RbCdYBr3Cl3 [P1]; r2SCAN0; V/N: 35.0 Å^3/atom
BiLa$_{2}$O$_{2}$PPd$_{2}$ [P4mm]; SevenNet-0 (machine-learned potential) (remark: doubtful: it relaxed to a cell whose proportions differ from the given one's by over 8%; without LO-TO splitting); maximum zone-center phonon frequency (no LO-TO splitting): 400 1/cm
KIn2ClBr2 [I4/mmm]; HSE06 hybrid DFT; elastic modulus C$_{13}$: 7.72 GPa; elastic modulus C$_{33}$: 31.18 GPa; elastic modulus C$_{44}$: 3.55 GPa; ν$_{H}$: 0.330; aggregate compressional wave velocity V$_{P}$: 2.635 km/s; shear sound speed (polycrystalline): 1.329 km/s
ordered Mg$_{0.2}$Zn$_{0.8}$O [I4/mmm], +1.5% biaxial strain in (100), no Poisson relaxation; HSE06 hybrid DFT; calculated VBM–CBM gap: 2.84 eV [measured: Mg0.2Zn0.8O (alloy, wurtzite, P63mc): optical gap = 3.75 eV (film, 300 K, nominal composition, Mg fraction 0.1725 by EDX, Tauc plot of absorption)]
ZnIn4As4S [R3m]; r2SCAN+rVV10; formation energy from the elements: -0.43 eV atom⁻¹
AlCaNi$_{2}$ [R-3m]; MS1; density of states within about 0.2 eV of the Fermi energy: 0.575 states/eV per atom; average Fermi velocity: 4.745 10⁵ m/s
Ag$_{3}$Al$_{2}$Au$_{3}$GaY$_{3}$ [Imm2], under uniaxial strain of +3.6% in the [001] direction; r2SCAN meta-GGA; lowest Γ-point phonon frequency excluding acoustic modes (imaginary reported as negative): 11.73 1/cm
In3BN2P2 [P-4m2]; DFT-LDA; density of states within about 0.2 eV of the Fermi energy: 0.120 states/eV per atom